DFT (r2SCAN) run on intermetallic TiNiPd₂ [Cmcm] finished: shear modulus G = 93 GPa, modulus of elasticity in tension = 242 GPa
DFT (r2SCAN) run on FrLi2Al6Sb3Te6 [P-4m2] finished: cell volume per atom = 31.6 Å^3/atom
the study of a defect (r2SCAN, against HSE06's band edges) run on ordered Cs₀.₅K₀.₅CuTe₀.₅S₀.₅ [Pmmn], nickel at the copper position (NiCu) finished: E_form (mid-gap Fermi level, growth conditions favoring the defect) = 0.78 eV
DFT (r2SCAN) run on Sc4GeSe2 [Cmcm] finished: mass per unit volume = 4.59 g/cm^3, signed distance to the hull of all other phases (positive above) = 80 meV/atom, cohesive energy (E_coh) = 4.90 eV/atom, N(E_F) = 0.65 per eV per atom
r2SCAN+rVV10 run on I8 Mg5 Se3 Sn2 [P3̄m1] finished: shear modulus G = 13 GPa, modulus of elasticity in tension = 32 GPa
DFT (r2SCAN) run on As1 In1 O3 [Pnma] finished: minimum directional electron effective mass = 0.75 m_e, m*_e along the heaviest axis = 1.03 m_e, splitting between the lowest and next conduction bands at the conduction band minimum = 1.35 eV, minimum interband spacing to the next-higher band over near-edge electron states = 0.80 eV, magnitude of the exchange splitting of the conduction band edge = 0.00 eV, m_h* along the lightest direction = 1.80 m_e
DFT-PBEsol run on intermetallic PtCu [P6̄m2] finished: mass per unit volume = 15.97 g/cm^3, signed distance to the hull of all other phases (positive above) = 22 meV/atom, N(E_F) = 0.41 per eV per atom [experimental value: PtCu (rhombohedral mineral, R-3m): density 15.63 g/cm³ (calculated from X-ray cell)]
DFT (r2SCAN) run on intermetallic ScNiAl [Imma] finished: E_f = -0.62 eV/atom